According to PBEsol ΔSCF on r2SCAN+rVV10 geometries, a surface Mo atom (bonded to H, O and 10 Mo, and to S of the adsorbate; 1.1 Å below the adsorbate-free surface's top heavy atom) beside reacted BuSH (split into C4H9S (on Mo) and H (on Mo)) on Mo(110), with half a layer of O in threefold hollows (2×1) (coverage 0.89 per nm²) (remark: its lab check passed, but had no case like this; other products may be lower) has a core-level Mo 3d5/2 binding energy (from the Fermi level, calibrated to one measured line) of 228.06 eV and a core-level Mo 3d5/2 binding-energy shift (relative to the substrate's own line) of 0.16 eV.